Simulation summary

Crystal & Space group & Case & observed & Functional & Remark & Result \\
\hline
CaRu$_{2}$ZrO$_{6}$ & #155 & - & - & MACE-MPA-0 (machine-learned potential) & - & mean atomic volume 11 Å3/atom \\
KNaTa2O6 & P4/mmm & +2.4% biaxial strain in the (110) plane, other dimensions held & - & PBE0@PBE & - & computed direct band gap 4.656 eV \\
ZrNbSiGe & #47 & - & - & PW91 & doubtful: it includes the strain energy of another functional's geometry & formation energy -0.4 eV atom⁻¹ \\
Al$_{4}$PAs$_{2}$Sb & #160 & under uniaxial strain of -0.5% in the [0001] direction & - & DFT-r2SCAN & - & strain energy 0.250 meV atom⁻¹; applied uniaxial stress (σ > 0 for tension) -0.670 GPa \\
lithium gallate & #33 & under uniaxial strain of -1.5% in the [010] direction & - & MACE-MPA-0+D3(BJ) (machine-learned potential) & - & strain energy 0.863 meV atom⁻¹; applied uniaxial stress (σ > 0 for tension) -1.705 GPa \\
moncheite (platinum ditelluride) & - & - & - & PBE+D3(BJ) & - & elastic modulus C$_{13}$ 47.29 GPa; elastic modulus C$_{33}$ 79.34 GPa; elastic modulus C$_{44}$ 45.27 GPa; isotropic Poisson ratio (VRH) 0.262 \\
Ti$_{2}$MoRu & #123 & - & - & DFT-PBEsol & without LO-TO splitting & highest Γ-point phonon frequency 332 cm^-1 \\
CdInGaSe$_{4}$ & #82 & -4.5% biaxial (110) strain at constant perpendicular cell length & - & PET-OMat-S (machine-learned potential) & - & strain energy 28.98 meV atom⁻¹; average of the two in-plane principal stresses (tension taken as positive) -4.053 GPa \\
Ti$_{4}$SSe$_{4}$Te$_{3}$ & #6 & - & - & rVV10 & - & mean Ti-site bond distance (CN = 6) 2.669 Å \\
HfReS$_{2}$Se$_{2}$ & #156 & cell parameters taken from MoReS$_{2}$Se$_{2}$ & - & r2SCAN+rVV10 & - & D(E$_{F}$) 0.815 states/eV per atom \\
WC-type niobium nitride & #187 & (10$\bar{1}$0) biaxial strain, ε = -1.6% & - & WC & - & electronic DOS in a window of about ±0.2 eV centered on the Fermi energy 0.121 states/eV per atom \\
WMo & #67 & (010) biaxial strain, ε = -1% & - & MACE-MPA-0 (machine-learned potential) & without LO-TO splitting & highest Γ-point phonon frequency 244 cm^-1 \\
Ti$_{8}$C$_{5}$ & #166 & (0001) biaxial strain, ε = +1.5% & unstrained Ti8C5 (trigonal ordered, R-3m): a = 6.115, c = 14.9 Å & DFT-PBEsol & - & a-axis length 6.166 Å; c 14.61 Å; density 4.589 g/cm^3; mean distance to the closest neighbouring atom 2.109 Å; shortest Ti–neighbor distance in the first coordination shell 2.097 Å; longest Ti–neighbour distance in the first coordination sphere 2.167 Å \\
MgZnSe$_{2}$ & #156 & - & - & DFT-PBE & - & mean atomic volume 25 Å3/atom \\
1T-titanium ditelluride & #164 & (0001) biaxial strain, ε = +1% & - & DFT (LDA) & - & lowest zone-center optical phonon frequency (negative if imaginary) 103.7 cm^-1 \\
titanium dioxide & #62 & (010) biaxial strain, ε = +2% & - & PET-OMAD-S (machine-learned potential) & - & strain energy 8.788 meV atom⁻¹; average of the two in-plane principal stresses (tension taken as positive) 4.053 GPa \\
CoCu & #164 & - & - & DFT-PBE & - & formation energy 0.1 eV atom⁻¹ \\
HgAsNI2 & Amm2 & - & - & DFT-r2SCAN & - & computed VBM–CBM gap 1.4 eV \\
ZrTa$_{3}$C$_{4}$ & #47 & - & - & PET-OMat-S (machine-learned potential) & - & formation energy -0.7 eV atom⁻¹ \\
Tl$_{3}$GeF$_{7}$ & #127 & (001) biaxial strain, ε = -0.8% & - & DFT-r2SCAN & - & strain perpendicular to the (001) plane 0.852 % \\
L21 LaCu$_{2}$In & - & - & - & WC & - & electronic DOS in a window of about ±0.2 eV centered on the Fermi energy 0.383 states/eV per atom; mean Fermi velocity ⟨v$_{F}$⟩ 5.401 10⁵ m/s \\
Ga$_{4}$Se$_{3}$S & #6 & - & - & r2SCAN+D3(BJ) & doubtful: it includes the strain energy of another functional's geometry & formation energy -0.7 eV atom⁻¹ \\
zinc-blende GaN & F-43m & - & GaN (P63mc): hole mass = 0.6 m_e (300 K) & rev-vdW-DF2 & - & hole effective mass m$_{h}$* harmonically averaged over directions 0.309 mₑ \\
Co$_{3}$Pd & #12 & FM ordering & - & DFT-PBE & - & net magnetization 1.4 μ_B/atom \\